Formula  Symmetry  Case  Functional  Result
MoS2  -  sheet, -1.2% biaxial strain in its plane  WC  EA 4.04 eV
AgAsO$_2$  C2  [001] axis strained uniaxially by +1%  rSCAN  calculated lowest direct band-gap energy E$_{dir}$ 2.843 eV
In$_8$SnSiO$_{16}$  P$\bar{1}$  at p = 6 GPa  DFT-PBEsol  average volume per atom 12.6 Å^3/atom
Mg$_6$S$_5$Se  P3m1  (10$\bar{1}$0) biaxial strain, ε$_∥$ = +2%, ε$_⊥$ = 0  SCAN  calculated lowest direct band-gap energy E$_{dir}$ 3.155 eV